First-principles data

In₄Al₃N₂As₅ (R3m) by PET-OMat-S (machine-learned potential) (remark: without LO-TO splitting) → highest optical phonon frequency at Γ 687 cm^-1
Zr₃NbAl₂N₂ (P3m1) by PBEsol → density of states within about 0.2 eV of the Fermi energy 0.468 states/eV per atom
Zr₂WTi₂C₅ (R3̄m), R-3m order with 0% unlike pairs by PBEsol → mean atomic volume 11 Å³/atom
InAl4As4Sb (I-4m2), at 4 GPa by PET-OMat-S (machine-learned potential) → mean atomic volume 24 Å³/atom